Crystal & Space group & System & Theory & Remark & Substitution energy [eV] \\
\hline
L12 Pd$_{3}$Sn & - & Pd-site Re, 1 in 24 & r2SCAN & - & 2.81 \\
InGa5P3As3 & Pmm2 & Ge substituting for As (site 1 of 2), 1 in 6 & PET-OMat-S+D3(BJ) (machine-learned potential) & - & 1.03 \\
cubic ZnIn$_{2}$ & Fm-3m & In-site Ag, 1 in 16 & r2SCAN & - & 0.21 \\
tetragonal Ag$_{5}$PO$_{4}$Se & P4/nmm & P-site Sn, 1 in 4 & r2SCAN+D3(BJ)-ATM & - & 5.66 \\
orthorhombic Ca$_{2}$NbNi$_{3}$As$_{4}$ & C222 & Ca-site Sc, 1 in 6 & r2SCAN+SOC & doubtful: it includes the strain energy of another functional's geometry & 0.42 \\
hexagonal molybdenum dinitride & P-6m2 & N-site As, 1 in 36 & HSE06 & - & 3.77 \\
orthorhombic TaFeSi & Pnma & Ta-site W, 1 in 8 & r2SCAN & - & 0.90 \\
X2-yttrium oxyorthosilicate & C2/c & Y-site Sr (6-fold site), 1 in 8 & optB88-vdW & doubtful: it includes the strain energy of another functional's geometry & 4.01 \\